Simulation summary

compound; space group; system; method; result
triclinic intermetallic Sc4ZnPt7; P1; dopants on nearby sites; r2SCAN+SOC; density of states within about 0.4 eV of the Fermi level 0.334 states/eV per atom
orthorhombic iron cobalt germanide FeCo2Ge2; Pmma; Sb_Ge center (9-fold site), doped with 25% antimony; r²SCAN; "density of states within about 0.4 eV of the Fermi level 0.639 states/eV per atom; spin polarisation near the Fermi level -27.50 %; net spin moment of the cell 6.831 μB; largest spin moment on one atom 2.798 μB"
cubic ordered Ta0.5Nb0.5W; F-43m; Ti_Nb center, substituted fraction x = 1/8; HSE06; density of states within about 0.4 eV of the Fermi level 0.638 states/eV per atom
orthorhombic ordered Mg2.5Zn0.5Ag; Pbam; Cd_Zn center, substituted fraction x = 1/4; r²SCAN; density of states within about 0.4 eV of the Fermi level 0.278 states/eV per atom
cubic ReO3; -; -; SOGGA; density of states within about 0.4 eV of the Fermi level 0.233 states/eV per atom
trigonal cobalt aluminum silicide Co2AlSi2; P-3m1; Sn_Al center, substituted fraction x = 1/9; MS-B86bl; density of states within about 0.4 eV of the Fermi level 0.316 states/eV per atom
melilite-type MgEu2Si2O7; -; La_Eu center, substituted fraction x = 1/8; r²SCAN; "density of states within about 0.4 eV of the Fermi level 0.258 states/eV per atom; spin polarisation near the Fermi level 22.70 %; net spin moment of the cell 49.52 μB; largest spin moment on one atom 6.862 μB"
monoclinic Ba4Se2IBr; P2/m; Va_I^{×} center, cell size N_atoms = 32; GGA-PBEsol; density of states within about 0.4 eV of the Fermi level 0.481 states/eV per atom